Task: estimate the PBE0-D3(BJ)/SMD//B3LYP-D4 with 12 explicit outer waters result for the ligand-exchange equilibrium [B(OH)₃] + C₆H₈O₇ ⇌ [B(C₆H₆O₇)(OH)(H₂O)] + H₂O in water (ligand, in any protonation state: citrate) (remark: not checked against measurements, and ωB97M-V/SMD's mean absolute error on binding constants is 1.8 log units).
Answer: log10 of the equilibrium constant at 25 °C 2.3

Q: What does harmonic transition-state theory on r²SCAN+rVV10//rev-vdW-DF2 give for the reaction SiI2CH3* → SiICH3* + I* on Cu(111) (remark: the same calculation in rev-vdW-DF2 missed its lab check on barriers; the saddle is mainly another motion than the bond's breaking; further bonds break past the saddle)?
A: The log10 of the forward rate constant in s⁻¹ (200 °C) is 7.1, the log10 of the forward rate constant in s⁻¹ (300 °C) is 8.3, the log10 of the forward rate constant in s⁻¹ (400 °C) is 9.3 and the log10 of the backward rate constant in s⁻¹ (300 °C, per site at unit coverages) is 13.1.

Q: What does rev-vdW-DF2 give for HCOOH adsorbed on the Mo(110) surface precovered with 5.3 × 10^14 Br atoms/cm² (1.12 nm² surface supercell) (remark: the layer rearranges into a higher form than its reference, and a lower one may exist)?
A: The net Bader charge on the adsorbate is -0.96 e, the work function change on adsorption is -0.08 eV and the highest harmonic wavenumber of the adsorbate is 3359 cm-1.

Q: What does rev-vdW-DF2 give for CHC-covered Si-terminated ZrSi₂(021) (c < a < b setting) (0.92 nm² surface supercell) (remark: not checked against measurements)?
A: The mean formation energy per adsorbate (1.1 per nm², against CH4(g) and H2(g)) is 2.72 eV, the mean formation energy per adsorbate (2.2 per nm², against CH4(g) and H2(g)) is 2.74 eV, the mean formation energy per adsorbate (3.3 per nm², against CH4(g) and H2(g)) is 2.75 eV, the mean formation energy per adsorbate (5.5 per nm², against CH4(g) and H2(g)) is 2.91 eV and the mean formation energy per adsorbate (6.6 per nm², against CH4(g) and H2(g)) is 2.93 eV.

Task: estimate the r²SCAN result for an O atom (bonded to 2 In, 1 Ga and 1 Zn; 3.11 Å from the defect) at an O vacancy holding one H (charge +1; as H on metal; the missing O was bonded to 1 In and 3 Ga; nearest metals Ga at 2.0 Å, Ga at 2.3 Å, Ga at 2.4 Å, In at 2.5 Å and Ga at 3.7 Å) in a-InGaZnO₄ (remark: such values missed their lab check; a learned potential made the glass).
Answer: quadrupole coupling C_Q of ¹⁷O 2.81 MHz and field-gradient asymmetry η 0.45

Task: estimate the TASK on r²SCAN geometries result for 3C-SiC (F-43m) with Bi on 3.12% of the Si sites (1.5×10²¹ cm⁻³) (periodic array of neutral dopants, at the undoped r2SCAN lattice, no spin-orbit coupling) (remark: not checked against measurements).
Answer: calculated band gap of the undoped host 1.990 eV

Task: estimate the RPBE ΔSCF on r²SCAN+rVV10 geometries result for a Cl atom (bonded to B, and to Ti of the surface; one of 3 alike) of intact adsorbed BCl3 on clean (001)-oriented C54 TiSi₂ surface (adsorbed at a surface density of 0.64 × 10¹⁴ per cm²) (remark: not checked against measurements; the thin slab distorts; the surface is metastable, as it has a lower form).
Answer: core-level Cl 2p3/2 binding-energy shift (relative to Cl bonded to B in gaseous BCl3, after adding the adsorbate-free surface's work function) -3.18 eV

Task: estimate the PBEsol on r²SCAN+rVV10 geometries result for a rutile cell of 12 TiO₂ formula units with 2 Ti replaced with Al and 1 O atom removed (most stable configuration found, fully relaxed, Pm symmetry, ideal rutile axes, a ≤ b) (remark: not checked against measurements).
Answer: mean Born effective charge of Ti along a 5.56 e, mean Born effective charge of Ti along b 5.56 e, mean Born effective charge of Ti along c 7.06 e, mean Born effective charge of Al along a 3.63 e, mean Born effective charge of Al along b 3.63 e and mean Born effective charge of Al along c 3.24 e

Q: What does PBEsol give for chromium replacing molybdenum (Cr_Mo) in tetragonal molybdenum disilicide (remark: not checked against measurements)?
A: The lowest principal value of the elastic dipole (positive if it expands the crystal) is -6.5 eV, the middle principal value of the elastic dipole (positive if it expands the crystal) is -5.7 eV and the highest principal value of the elastic dipole (positive if it expands the crystal) is -5.7 eV.

Q: What does ωB97M-V//r²SCAN+rVV10 give for the reaction GaCl2* + F* + SiCl4(g) → GaCl3* + SiFCl3(g) at a top Ga atom (originally bonded to 3 F and 2 O) on fluorinated β-Ga2O3(010), with 11.6 F per nm² (1.37 nm² cell) (remark: not checked against measurements; a state may be metastable; the surface is metastable, as it has a lower form)?
A: The reaction energy of the ligand's uptake is 0.04 eV.

Q: What does r²SCAN-D4//ωB97X-D3(BJ) give for gaseous OsI (name: osmium monoiodide) (remark: not checked against measurements; includes a large, rough spin-orbit shift; not a one-electron transition, so may not be a spectrum's first strong band; probably a little low, as the bonds to iodine come out too short)?
A: The anion vertical detachment energy is 2.07 eV.

Q: What does LAK ΔSCF on r²SCAN geometries give for an O atom (neighbours Ga at 1.93 Å (which has 5 O), Zn at 1.96 Å (4 O), Zn at 2.02 Å (4 O), In at 2.20 Å (4 O); 3.29 Å from the defect) at an O vacancy holding one H (charge -1; as H on metal; the missing O was bonded to 3 In; nearest metals In at 1.8 Å, In at 2.0 Å, In at 2.5 Å, Zn at 2.6 Å and In at 3.6 Å) in amorphous InGaZnO_x (In/Ga/Zn molar ratio 3/1/1) (remark: not checked against measurements; a learned potential made the glass; metals trap two of the electrons, and in HSE06 such forms are almost never as stable as charge +1; without the cell's charged background, about 0.2 eV higher per unit of positive charge)?
A: The core-level O 1s binding-energy shift (relative to its element's mean in the defect-free film) is -0.56 eV.